Fe9Al15O32 [C2/m, No. 12]; DFT-r2SCAN (remark: not the ground state); electronic DOS in a window of about ±0.4 eV centered on the Fermi energy 0.209 states/eV per atom; spin polarization near EF -99.99 %; largest atomic spin magnetic moment 3.648 μB
URuSn [P-62m, No. 189]; PBEsol+SOC; electronic DOS in a window of about ±0.4 eV centered on the Fermi energy 1.692 states/eV per atom; largest atomic spin magnetic moment 1.184 μB; magnitude of the largest atomic orbital magnetic moment 1.692 μB
Sc4Pt2PdCu [R-3m, No. 166], neutral point defect Pd_Pt, 32-atom cell, μi = μi(pure element); r2SCAN+SOC (remark: doubtful: it includes the strain energy of another functional's geometry); E_form 0.91 eV
rutile MgF2(110) surface, film thickness 16.4 Å; r2SCAN+D4; surface formation energy 0.87 J m-2
InSnBi [I4mm]; HSEsol; electronic DOS in a window of about ±0.2 eV centered on the Fermi energy 0.462 states/eV per atom; avg. Fermi velocity vF 11.65 10⁵ m/s
HfCoAl [P31m], neutral Hf-on-Co antisite (9-fold site), 27-atom cell, from the pure elements; MACE-MPA-0 (machine-learned potential); E_form 2.83 eV
VSeSN3Cl2 [P-1, No. 2]; rev-vdW-DF2; computed energy gap 0.72 eV
Cu2STe [I-42d]; DFT-r2SCAN (remark: doubtful: it includes the strain energy of another functional's geometry); heat of formation -0.18 eV per atom
Mg3ZnAl3 [P63/m, No. 176], point defect Sn_Al, substituted fraction x = 1/12; DFT-HSE06; electronic DOS in a window of about ±0.4 eV centered on the Fermi energy 0.347 states/eV per atom
YRhAu2 [P4/mmm, No. 123], neutral point defect V_Y, 32-atom host supercell; HSEsol; electronic DOS in a window of about ±0.4 eV centered on the Fermi energy 0.227 states/eV per atom
K2Al2SeSTe2 [C2, No. 5]; DFT-HSE06; average nearest-neighbor distance around S (CN = 2) 2.262 angstrom; average nearest-neighbor distance around Se (CN = 2) 2.408 angstrom
layered hexagonal MgMoN2, point defect Fe_Mo, substituted fraction x = 1/8; PET-OMat-S (machine-learned potential); ΔE_sub 3.61 eV